Task: estimate the RPBE ΔSCF on r2SCAN+rVV10 geometries result for a surface Rh atom (bonded to H and 9 Rh, and to Si of the adsorbate; 0.1 Å above the adsorbate-free surface's top heavy atom; one of 3 alike) beside reacted SiH4 (split into SiH (on Rh) and 3 × H (on Rh)) on adsorbate-free Rh (111) facet (surface coverage 1.01 nm⁻²) (remark: its lab check passed, but had no case like this; other products may be lower).
Answer: E_B(Rh 3d5/2) (E_F = 0, calibrated to one experimental line) 307.04 eV and Rh 3d5/2 binding energy shift relative to the substrate peak -0.18 eV